DFT results

r2SCAN+D3(BJ) run on Ag4Cu3 [No. 160], neutral missing Cu atom (v_Cu) (site 1 of 3), 28-atom supercell, Ag-rich conditions (remark: doubtful: it includes the strain energy of another functional's geometry) finished: ΔEf = 1.1 eV
DFT-HSE06 run on FrInO2 [I-42d], neutral Fr vacancy, 32-atom cell, from the pure elements (remark: doubtful: it includes the strain energy of another functional's geometry) finished: ΔEf = 4.0 eV
DFT-r2SCAN run on Pd12Zn3Bi [No. 123], neutral Bi-on-Pd antisite defect (Bi_Pd) (site 3 of 5), vs. pure elements, 32 atoms/cell finished: ΔEf = 0.1 eV
DFT-r2SCAN run on BaCuBiTe3 [No. 2], neutral missing Bi atom (v_Bi), vs. pure elements, 36 atoms/cell finished: ΔEf = 1.9 eV
DFT-HSE06 run on V3GaC2 [No. 194], neutral missing Ga atom (Va_Ga), vs. pure elements, 48 atoms/cell (remark: doubtful: it includes the strain energy of another functional's geometry) finished: ΔEf = 2.4 eV
PET-MAD-S 1.6 (machine-learned potential) run on Zn4SeTe3 [No. 215], neutral native Zn interstitial (Zn_i), vs. pure elements, 32 atoms/cell finished: ΔEf = 1.9 eV
DFT (LDA) run on In8P3As4Sb [No. 160], neutral Cu interstitial (Cu_i), vs. pure elements, 48 atoms/cell (remark: doubtful: it includes the strain energy of another functional's geometry) finished: ΔEf = 1.4 eV
PBEsol+D3(BJ) run on AgAlSnTe4 [No. 82], neutral Ag-on-Al antisite defect (Ag_Al), vs. pure elements, 35 atoms/cell (remark: doubtful: it includes the strain energy of another functional's geometry) finished: ΔEf = 1.8 eV
DFT-HSE06 run on B7P4AsSb2 [No. 8], neutral missing Sb atom (v_Sb) (site 1 of 2), vs. pure elements, 28 atoms/cell (remark: doubtful: it includes the strain energy of another functional's geometry) finished: ΔEf = 4.4 eV
rSCAN run on Ag9Ga2Sn [No. 123], neutral missing Ag atom (v_Ag) (site 4 of 4), vs. pure elements, 24 atoms/cell (remark: doubtful: it includes the strain energy of another functional's geometry) finished: ΔEf = 0.5 eV
DFT-r2SCAN run on Sn3TeSe3 [No. 11], neutral missing Se atom (v_Se) (4-fold site), vs. pure elements, 28 atoms/cell finished: ΔEf = 1.0 eV
SevenNet-0 (machine-learned potential) run on Au14AgAl [No. 123], neutral Ag-on-Au antisite defect (Ag_Au) (site 4 of 5), vs. pure elements, 32 atoms/cell finished: ΔEf = 0.0 eV
DFT-PBEsol run on Hf3AuN [No. 221], neutral Au-on-Hf antisite defect (Au_Hf), vs. pure elements, 40 atoms/cell finished: ΔEf = 2.6 eV
DFT-PBEsol run on Pt3NiCuAl7 [No. 38], neutral missing Al atom (v_Al) (site 2 of 5), vs. pure elements, 24 atoms/cell finished: ΔEf = 2.5 eV
r2SCAN+SOC run on La2Pd4Ge3As [No. 99], neutral missing La atom (v_La) (next to 4 As, 4 Ge and 8 Pd), vs. pure elements, 30 atoms/cell (remark: doubtful: it includes the strain energy of another functional's geometry) finished: ΔEf = 4.7 eV
OFR2 run on Pd2Sn4Sb [No. 166], neutral Sn-on-Sb antisite defect (Sn_Sb), vs. pure elements, 28 atoms/cell (remark: doubtful: it includes the strain energy of another functional's geometry) finished: ΔEf = -0.1 eV
r2SCAN+D3(BJ) run on K2AgCuF6 [No. 139], neutral missing F atom (v_F), vs. pure elements, 30 atoms/cell finished: ΔEf = 2.8 eV
DFT-HSE06 run on CaLa2SbN [No. 123], neutral missing N atom (v_N), vs. pure elements, 40 atoms/cell (remark: doubtful: it includes the strain energy of another functional's geometry) finished: ΔEf = 3.5 eV
DFT-r2SCAN run on Sc3As2 [Pnma], neutral As vacancy (8-fold site), 40-atom cell, As-rich finished: ΔEf = 4.5 eV
optB86b-vdW run on Ga5Al3Sb8 [No. 38], neutral Ga-on-Sb antisite defect (Ga_Sb) (site 3 of 5), vs. pure elements, 32 atoms/cell (remark: doubtful: it includes the strain energy of another functional's geometry) finished: ΔEf = 1.4 eV
PET-OMat-S (machine-learned potential) run on TiTa3V8 [P3m1], neutral V-on-Ta antisite (next to 3 Ta, 1 Ti and 12 V), 36-atom cell, from the pure elements finished: ΔEf = 0.8 eV
OFR2 run on Ta2NbW4 [Cm], neutral W-on-Ta antisite (14-fold site), 28-atom cell, from the pure elements (remark: doubtful: it includes the strain energy of another functional's geometry) finished: ΔEf = -0.1 eV
DFT-HSE06 run on Sr3Ti2SnO9 [No. 164], neutral Ti-on-Sr antisite defect (Ti_Sr) (site 1 of 2), vs. pure elements, 30 atoms/cell (remark: doubtful: it includes the strain energy of another functional's geometry) finished: ΔEf = 3.9 eV
r2SCAN+rVV10 run on La2ZnPtO6 [No. 148], neutral missing O atom (v_O), vs. pure elements, 30 atoms/cell finished: ΔEf = 3.2 eV
r2SCAN+SOC run on Y4Ir4Ga [No. 12], neutral missing Y atom (v_Y) (6-fold site), vs. pure elements, 27 atoms/cell (remark: doubtful: it includes the strain energy of another functional's geometry) finished: ΔEf = 4.1 eV
DFT-PBEsol run on Hf2ZrS4Se2, neutral missing Hf atom (v_Hf) (site 2 of 2) in a sheet, vs. pure elements, 36 atoms/cell finished: ΔEf = 7.4 eV
DFT-r2SCAN run on MgPb2SnSe4 [P-1], neutral Pb vacancy, 32-atom cell, from the pure elements finished: ΔEf = 1.4 eV
r2SCAN+rVV10 run on Nb6Mn3O11 [No. 164], neutral missing Nb atom (v_Nb), vs. pure elements, 40 atoms/cell (remark: not the ground state; doubtful: it includes the strain energy of another functional's geometry) finished: ΔEf = 3.6 eV
r2SCAN+rVV10 run on Sc4InAlN6 [No. 6], neutral missing Sc atom (v_Sc) (site 1 of 4), vs. pure elements, 24 atoms/cell (remark: doubtful: it includes the strain energy of another functional's geometry) finished: ΔEf = 9.9 eV
DFT-HSE06 run on Nb12Pd3In [No. 47], neutral missing Pd atom (v_Pd) (site 1 of 2), vs. pure elements, 32 atoms/cell (remark: doubtful: it includes the strain energy of another functional's geometry) finished: ΔEf = 4.3 eV
rVV10 run on TaW3S5Te3 [No. 6], neutral Ta-on-Te antisite defect (Ta_Te) (site 2 of 3), vs. pure elements, 24 atoms/cell finished: ΔEf = 2.8 eV
DFT-r2SCAN run on CaGe2 [No. 164], neutral missing Ca atom (v_Ca) (8-fold site), 36-atom supercell, Ge-rich conditions finished: ΔEf = 1.1 eV